Calculated properties

near-interfacial oxygen vacancy in the SiO2/Si(001) system, 5.9 Å into the amorphous SiO2 from interface 1, total charge 0, reaction: Si-Si + HF → Si-F + H-Si
functional: r²SCAN+rVV10
remark: one path at one site in one model; not checked against measurements
forward energy barrier: 0.65 eV
E_a,rev: 2.59 eV
ΔE_rxn: -1.93 eV

interstitial O at the coincidence interface of C54 TiSi2(001) with Ru(0001), one solute atom per 0.79 nm², matched at 1:3 surface cells, rotated by 29.9°, Ru strained by 2% and 1.4%, with a the shortest axis and c the longest
functional: r2SCAN meta-GGA
remark: this method missed its lab check; an idealized interface, with no sites tried inside the Ru; the conductor would break within itself first
change in Griffith work of interfacial separation per solute atom (Rice-Wang, negative if embrittling), solute on the TiSi2 fracture surface: -2.32 eV
change in interfacial work of separation ΔW_sep per area, solute on the TiSi2 side after fracture: -0.47 J/m^2

Ta2Si [No. 140]
functional: r²SCAN+rVV10//rev-vdW-DF2
E_f: -0.62 eV/atom
measured: formation enthalpy -125.5 kJ/mol (298 K)

amorphous SiO2 with 4.1 OH/nm², tetrakis(dimethylamido)hafnium adsorbed on a full inhibitor layer of dichlorodimethylsilane (bound by SiMe2Cl2 + H* → SiC2H6Cl* + HCl; 2.8 per nm²), less one molecule per cell,, 10 Pa gas pressure, 1.45 nm² cell
functional: transition-state theory on rev-vdW-DF2//r²SCAN+rVV10
remark: not checked against measurements; one patch of a glass that a learned potential made; the slab has a lower form; with estimated vibrations
log10 of the equilibrium site occupancy (fraction of sites) by the intact molecule at 250 °C, neglecting reactions: -9.3

Cu3N [No. 221]
functional: optB88-vdW//rev-vdW-DF2
remark: not checked against measurements
E_f: 0.23 eV/atom
measured: formation enthalpy 74.4 kJ/mol (D0_9, 298.15 K)

polar orthorhombic (space group No. 29) ZrO2 co-substituted with La (6.25% of cation sites) and Ge (3.12% of cation sites) plus compensating O-site vacancies (1.56% of O sites), stress-free, one SQS (Zr29La2GeO63), homogeneous switching, polar layers become spacers and spacers become polar
functional: r²SCAN+rVV10
remark: includes an atom's hop to another site
volume per cation site at the transition state: 34.72 Å^3
calculated band-gap energy (at the transition state): 4.32 eV

amorphous InGaZnO4 of low density (4.75 g/cm³), In atom (neighbours O at 2.01, 2.06, 2.07 and 2.10 Å; nearest metal Zn at 3.25 Å; 4.76 Å from the defect) at an O vacancy (charge +1; the missing O was bonded to 2 In and 1 Ga; nearest metals Ga at 1.7 Å, In at 2.3 Å, In at 2.3 Å, Ga at 3.3 Å and Zn at 3.3 Å)
functional: HSE06 on r²SCAN geometries
remark: not checked against measurements; a learned potential made the glass; this method's Ga and In couplings were 30 to 70% too small in two measured radicals; the isotropic part lacks core polarization; this form is never the stable one in HSE06
isotropic hyperfine parameter a for In-115: 186 MHz
smallest-magnitude principal value of the ¹¹⁵In hyperfine tensor: 181 MHz
intermediate-magnitude principal value of the ¹¹⁵In hyperfine tensor: 181 MHz
largest-magnitude principal value of the ¹¹⁵In hyperfine tensor: 196 MHz

gaseous SiMe3Br⁺, doublet, cation of: bromotrimethylsilane
functional: ωB97X-D3(BJ)
minimum Si–C distance between central atom and ligand: 1.833 angstrom
longest Si–C distance from the central atom to a ligand: 2.142 angstrom
internuclear separation R(Si–Br): 2.166 angstrom
minimum Br-Si-C angle: 93 degrees
largest ∠Br–Si–C: 115 degrees
C-Si-C bond angle (min.): 104 degrees

5-atom Bi nanocluster on ML h-BN, lowest total energy among the structures sampled, no cluster-surface reaction
functional: GGA-PBEsol
remark: the same calculation in r2SCAN+rVV10 missed its lab check
E_b = [n E_adatom/slab − E_cluster/slab − (n − 1) E_slab]/n: 2.23 eV
detachment energy of one atom to an isolated adatom: 1.63 eV
binding energy per atom relative to free atoms (positive = bound): 2.28 eV
ΔE of fission into supported clusters of size 3 and 2: 2.55 eV

molybdenite (MoS2) [No. 194], La incorporated on the Mo sublattice
functional: r²SCAN+rVV10 with HSE06 band edges
remark: a charge may not be stable; this method missed its lab check
lowest stable defect charge state: -3 e

Ge(100)-(2×1):H,OH (one of each per dimer, OH at the same end of every dimer in a row), band of the umbrella of CH3 bonded to N (6 modes per cell) at the reacting site after the step O-H* + Hf(NMe2)4 → O-Hf(NMe2)3* + HNMe2, 1.3 nm² surface cell
functional: GGA-PBEsol
remark: not checked against measurements; the product may have lower forms
infrared band strength per cell for out-of-plane polarisation: 3.3 km/mol

SiO2 film on (1-100)-oriented 4H-SiC, Si atom (bonded to 1 F at 1.59 Å and 3 C at 1.84 to 1.89 Å; bonded to the added F; 0.4 Å into the 4H-SiC from the interface) at a Si dangling bond (backed by three C) with added F (charge 0; 0.3 Å into the amorphous SiO2 from the interface) in a stack
functional: PBEsol ΔSCF on HSE06 geometries
remark: atoms' shifts narrowly missed their lab check; one small model of the interface; the frozen core made Si's shifts 12% too large in test molecules
E_B(Si 2p) − ⟨E_B⟩(Si 2p inside defect-free 4H-SiC): 0.59 eV
initial-state part of ΔE_B(Si 2p) w.r.t. the mean E_B of interior sites in 4H-SiC with the defect absent: 0.17 eV
core-hole relaxation contribution to the Si 2p chemical shift vs. the defect-free 4H-SiC interior average: 0.42 eV

cluster of 6 Rh atoms on the bare (0001) surface of α-Al2O3, lowest-energy structure lying parallel to the surface
functional: r²SCAN+rVV10
remark: the flat form isn't level
smallest Rh-Rh separation within the cluster: 2.42 angstrom
shortest distance to a surface O atom: 2.12 angstrom
net Bader charge of the cluster: -0.41 e
Hirshfeld-partitioned net spin moment on the supported cluster: 5.7 Bohr magnetons
energy to detach the cluster from the support with its shape held frozen (positive if bound): 7.55 eV

gas-phase reaction Mo(NEt2)5 → Mo(NHEt)(NEt2)4 + C2H4
functional: ωB97M-V//PBE0-D3(BJ)
remark: not checked against measurements
enthalpy of activation, ΔH‡, at T = 298 K for one step: 264.8 kJ/mol
Δ‡G (one step, 298 K, 1 bar): 262 kJ/mol
Δ‡G (one step, 500 K, 1 bar): 261 kJ/mol
Δ‡G (one step, 700 K, 1 bar): 261 kJ/mol

bare Mo(110), reaction [CH3O3S]* + Mo(CO)6 → [CH3O3S]Mo(CO)5* + CO at a full inhibitor layer of methanesulfonic acid (bound by MeSO3H → CH3SO3* + ½ H2; 5.9 per nm²), less one molecule per cell,, 1.54 nm² cell, gas at 10 Pa
functional: transition-state theory on rev-vdW-DF2//r²SCAN+rVV10
remark: not checked against measurements; the reference layer relaxed to a lower form; with estimated vibrations
log10 of the net turnover frequency in s⁻¹ at 150 °C, neglecting competing reactions: -12.5
log10 of the net turnover frequency in s⁻¹ at 250 °C, neglecting competing reactions: -10.8
log10 of the net turnover frequency in s⁻¹ at 350 °C, neglecting competing reactions: -9.6

the aqueous cleavage of the Ge-O bond of GeCl3-OGeH3 (a cluster model of GeO2) by water, 3 further explicit waters, in pure water, associative path
functional: ωB97M-V/SMD//B3LYP-D4
remark: this method missed its lab check
electronic energy change on forming the reactant complex from the isolated reactants: -24.7 kJ/mol
electronic energy of INT1 (adduct) relative to the isolated reactants: -31.8 kJ/mol
electronic energy of TS2 (H transfer) relative to the separated reactants: -16.0 kJ/mol
electronic energy of the adduct intermediate IM2 with respect to the separated reactants: -36.5 kJ/mol
third-step (H transfer) transition-state electronic energy relative to the reactants at infinite separation: -19.3 kJ/mol
electronic energy ΔE of the third reaction intermediate (adduct) measured from the separated reactants: -31.6 kJ/mol

O interstitial in amorphous In-Ga-Zn-O (In:Ga:Zn = 1:2:1), site hosting a peroxo group at net defect charge 0, with Ga–O (1.97 Å) and Zn–O (2.06 Å) bonds to one atom and two In–O bonds (2.15, 2.16 Å) to the other
functional: HISS
remark: a learned potential made the glass; not checked against measurements, and a related check on crystals missed; one site in one model
(0/2-) thermodynamic transition level below the conduction band edge: 1.20 eV
(0/2-) thermodynamic transition level above the valence band edge: 2.52 eV

wurtzite CdS [No. 186], Ta incorporated on the Cd sublattice
functional: r²SCAN+rVV10 with HSE06 band edges
remark: an unsure finite-size correction
zero-phonon line (ZPL) for electron capture at q = +3: 1.25 eV
lattice relaxation energy for electron capture by the +3 charge state: 0.32 eV
average phonon energy ⟨ħω⟩ for electron trapping at a defect of charge +3: 35 meV
lower-bound estimate of the Huang–Rhys parameter S for electron trapping in charge state +3: 9.3
classical ΔE_b for nonradiative electron capture at charge +3: 0.67 eV
emission bandwidth at 300 K for electron capture by a center of charge +3: 0.33 eV

reaction CH3C(CH2)CH3* → CH3C(CH2)CH2* + H* on Al-terminated RuAl(100) precovered with 1.9 tmm per nm², 1.07 nm² cell, tmm: trimethylenemethane
functional: optB88-vdW//rev-vdW-DF2
remark: not checked against measurements
reaction energy for separately adsorbed reactants and products: -0.37 eV

bare copper(111), bis(ethylcyclopentadienyl)ruthenium adsorbed on a full inhibitor layer of ethanol (bound by EtOH → C2H5O* + ½ H2; 4.7 per nm²), 10 Pa gas pressure, 1.48 nm² cell
functional: transition-state theory on r²SCAN+rVV10
remark: not checked against measurements; with estimated vibrations
log10 of the equilibrium site occupancy (fraction of sites) by the intact molecule at 250 °C, neglecting reactions: -9.6

adsorbed SiHCH2CHCH2 on Co/Si-terminated CoSi(100)
functional: RPBE//rev-vdW-DF2
remark: the same calculation in rev-vdW-DF2 missed its lab check
formation energy referenced to gas-phase CH4, SiH4 and H2: 2.46 eV

gas-phase ion-pair formation e⁻ + GeH2Et2 → GeH2Et⁻ + C2H5⁺ + e⁻
functional: PBE0-D3(BJ)//ωB97X-D3(BJ)
remark: not checked against measurements
thermodynamic energy threshold E_thr at 0 K: 9.85 eV

Si–O bond scission in Si(OH)2F-OSiH3, a molecular model of SiO2, via acidic hydrolysis with H3O⁺ in water, 2 additional explicit water molecules, 1 M etchant, associative mechanism
functional: ωB97M-V/SMD//B3LYP-D4
remark: this method missed its lab check; in ωB97M-V/SMD it lies below a neighboring minimum, so is no barrier from that side; the vibrations don't confirm a saddle; probably too high, as the hydronium must stay beside the bond
free energy of the hydrogen-transfer transition state TS2 with respect to the isolated reactants at 25 °C: 74.1 kJ/mol

zinc-blende SiGe [F-43m], Re on Si's site, an ordered alloy, charge -1, atom: Si with 4 Ge at 2.40 to 2.41 Å, 3.9 Å from the defect
functional: PBEsol ΔSCF on r²SCAN geometries
remark: such values missed their lab check; one k-point can split like atoms by about 0.3 eV; the frozen core may make Si's shifts 10 to 20% too large
Si 2p core-electron binding energy shift (ΔCEBE) relative to the pristine lattice: -0.36 eV

layered hexagonal (held flat) AlN with La on 8.33% of the cation sites, clamped to the wurtzite phase's (0001) plane at -1% biaxial strain, one quasi-random Al44La4N48 cell
functional: HSE06 on r²SCAN+rVV10 geometries
remark: not checked against measurements
ΔE vs. wurtzite film: 498.9 meV per formula unit

CCHCHCHC(C)CHC on Ru(0001)
functional: optB88-vdW//rev-vdW-DF2
remark: the same calculation in rev-vdW-DF2 missed its lab check
reaction energy of formation from gaseous CH4 and gaseous H2: 7.54 eV

gas-phase ion-pair formation e⁻ + GaCl2(OPh) → GaCl2⁻ + OPh⁺ + e⁻
functional: r²SCAN-D4//ωB97X-D3(BJ)
remark: not checked against measurements
thermodynamic energy threshold E_thr at 0 K: 8.53 eV

otherwise H-covered Si(110), reaction SiCl4(g) → SiCl3* + Cl* (dissociative adsorption) at two top atoms that surface each other across a trough (bare Si and bare Si), 1.25 nm² cell
functional: r²SCAN+rVV10
zero-point energy correction to the activation energy from the adsorbed state: -0.01 eV
zero-point energy correction to the transition-state energy relative to the separated reactants: -0.01 eV
change in the pre-reaction adsorption energy on including ZPE: 0.01 eV
ZPE contribution to the overall reaction energy, from the separated reactants to the product: 0.04 eV

bare TiN(100) surface, reaction RuCp2 → C10H9Ru* + H* (by C-H scission, with the H going to the surface's N; RuCp2 = bis(cyclopentadienyl)ruthenium) at a full inhibitor layer of bis(dimethylamino)dimethylsilane (bound by SiMe2(NMe2)2 → SiC4H12N* + C2H6N*; 1.1 per nm²), 10 Pa gas pressure, 1.78 nm² cell
functional: transition-state theory on rev-vdW-DF2//r²SCAN+rVV10
remark: not checked against measurements; its electronic state is in doubt; with estimated vibrations
log10 of the rate constant from the adsorbed state in s⁻¹ at 250 °C: -1.4

gaseous PhCN, name: benzonitrile
functional: binary-encounter-Bethe (BEB) theory on Hartree-Fock orbitals with an ωB97M-V threshold
remark: not checked against measurements
total electron-impact ionization cross section at 10 eV: 0.0402 Å²
total electron-impact ionization cross section at 12 eV: 0.626 Å²
total electron-impact ionization cross section at 15 eV: 1.76 Å²
total electron-impact ionization cross section at 20 eV: 4.57 Å²
total electron-impact ionization cross section at 30 eV: 9.13 Å²
total electron-impact ionization cross section at 50 eV: 13.3 Å²

polar dissociation of an isolated PbOF molecule to PbF⁺ and O⁻ by electron impact
functional: ωB97M-V//ωB97X-D3(BJ)
remark: not checked against measurements
thermodynamic energy threshold E_thr at 0 K: 8.75 eV

gas-phase dissociative electron attachment e⁻ + Ni(CO)3(NCMe) → Ni(CO)3⁻ + MeCN, NCMe: acetonitrile
functional: r²SCAN-D4//ωB97X-D3(BJ)
remark: not checked against measurements; the double hybrid and the other functionals disagree
thermodynamic energy threshold E_thr at 0 K: -0.65 eV